Calculated properties

formula; symmetry; method; remark; net magnetic moment [μB/atom]
VS2; P-62c; r²SCAN+rVV10; -; 0.00
RbMoReO₇; Cmc2₁; r²SCAN+U+rVV10; -; 0.00
elemental tantalum; Cmmm; r2SCAN meta-GGA; -; 0.00
Mg₆SnO₈; Fm3̄m; HSE06 hybrid DFT; -; 0.00
BaBiMn₃AlO₇; P31c; HSE06 hybrid DFT; the magnetic order is undecided; 0.00
NaBiV₂O₈; C2/m; r²SCAN+U; -; 0.00
Tl₄PbTe₃; I4/mcm; r²SCAN+rVV10; -; 0.00
Fe2NiPt2Al; P2/m; r2SCAN meta-GGA; -; 1.16